Calculated properties

Q: What does r2SCAN give for monoclinic Ga2Ca8Ge (C2/m)?
A: The magnetisation is 0.064 T and the spin polarisation at Fermi level is 69 %.

Task: estimate the r2SCAN+U result for KCdNpBr6 (P-31c).
Answer: magnetisation 0.14 T

Task: estimate the r2SCAN result for rhombohedral ZnFe2C (R3m).
Answer: magnetisation 0.87 T and spin polarisation at Fermi level -8 %

Task: estimate the r2SCAN result for cubic Rh7Yb4Ge6 (Im-3m).
Answer: magnetisation 0.039 T and spin polarisation at Fermi level -36 %

Task: estimate the r2SCAN result for tetragonal CoMnV6 (P4/mmm).
Answer: magnetisation 0.16 T and spin polarisation at Fermi level -56 %

Task: estimate the r2SCAN result for LiAgPu2Se4 (P2/m).
Answer: magnetisation 0.59 T

Q: What does r2SCAN give for cubic PuURb2O6 (Fm-3m)?
A: The magnetisation is 0.29 T.

Task: estimate the r2SCAN+rVV10 result for hexagonal AmRbS2 (P63/mmc).
Answer: magnetisation 0.62 T and spin polarisation at Fermi level 100 %

Task: estimate the r2SCAN+rVV10 result for monoclinic C12H16N3O2 (C2/c).
Answer: magnetisation 0.042 T

Q: What does r2SCAN give for Ni4IrCu4 (I4/mmm)?
A: The magnetisation is 0.28 T and the spin polarisation at Fermi level is -50 %.

Task: estimate the r2SCAN+U result for monoclinic PuCeK2O4 (P2/m).
Answer: magnetisation 0.49 T

Q: What does r2SCAN give for monoclinic Rh2Ni4Co3 (C2/m)?
A: The magnetisation is 1.22 T and the spin polarisation at Fermi level is -68 %.

Q: What does r2SCAN+U+rVV10 give for triclinic V3SeI7 (P1)?
A: The magnetisation is 0.20 T.

Task: estimate the r2SCAN+U result for rhombohedral NiAg6F12 (R-3).
Answer: magnetisation 0.087 T and spin polarisation at Fermi level -100 %

Q: What does r2SCAN give for FeCo (Cm)?
A: The magnetisation is 2.40 T and the spin polarisation at Fermi level is -48 %.
When FeCo (phase not stated) is measured, the saturation magnetisation is 2.5 T (300 K).

Q: What does r2SCAN give for Zr2Ir3Sn2 (R3m)?
A: The magnetisation is 0.086 T and the spin polarisation at Fermi level is 86 %.

Q: What does r2SCAN+rVV10 give for triclinic C9H14EuN3O10S3 (P-1)?
A: The magnetisation is 0.17 T.

Task: estimate the r2SCAN result for Cu3GeCl2F6 (C2/m).
Answer: magnetisation 0.069 T and spin polarisation at Fermi level -100 %

Task: estimate the r2SCAN result for rhombohedral InNi8Mg3 (R3m).
Answer: magnetisation 0.17 T and spin polarisation at Fermi level -36 %

Q: What does r2SCAN give for tetragonal Ni12VSb3 (P4/mmm)?
A: The magnetisation is 0.092 T and the spin polarisation at Fermi level is 2 %.

Task: estimate the r2SCAN result for beta-PaH3 (Pm-3n).
Answer: magnetisation 0.50 T and spin polarisation at Fermi level 69 %

Task: estimate the r2SCAN result for Ca2Ta2O6F (Fd-3m).
Answer: magnetisation 0.083 T and spin polarisation at Fermi level 83 %

Q: What does r2SCAN+U give for rhombohedral InScMn2O6 (R3)?
A: The magnetisation is 0.83 T.

Q: What does r2SCAN+U give for cubic Mn3BiO8 (P4332)?
A: The magnetisation is 0.61 T.

Task: estimate the r2SCAN+U+rVV10 result for triclinic Fe2CdTlCl8 (P1).
Answer: magnetisation 0.036 T

Task: estimate the r2SCAN+U result for trigonal MoBaTlF6 (P-31c).
Answer: magnetisation 0.22 T

Q: What does r2SCAN give for trigonal Al2MgLa3O9 (P-3m1)?
A: The magnetisation is 0.069 T and the spin polarisation at Fermi level is -92 %.

Q: What does r2SCAN+U give for SrMg30CrO32 (P4/mmm)?
A: The magnetisation is 0.076 T.

Q: What does r2SCAN+U give for trigonal CrCaLiF6 (P312)?
A: The magnetisation is 0.32 T.

Q: What does r2SCAN give for orthorhombic BiCu5Sc12 (Immm)?
A: The magnetisation is 0.038 T and the spin polarisation at Fermi level is -5 %.

Q: What does r2SCAN give for cubic PdNi4Hf (F-43m)?
A: The magnetisation is 0.18 T and the spin polarisation at Fermi level is -55 %.

Task: estimate the r2SCAN+U+rVV10 result for monoclinic ScCoRbCl6 (C2).
Answer: magnetisation 0.14 T